Task: estimate the vdW-DF2 result for a nanosheet of PtS$_{2}$Cl$_{2}$ [No. 12] (1L) (remark: doubtful: it includes the strain energy of another functional's geometry).
Answer: enthalpy of formation -0.38 eV per atom

Q: What does EV93 give for Eu$_{2}$Hf$_{2}$O$_{7}$ [No. 227]?
A: The average DOS within approximately ±0.4 eV of the Fermi level is 0.588 states/eV per atom, the spin polarization ratio near the Fermi energy is 99.02 % and the max. atomic spin moment m$_{s}$ is 6.052 μB.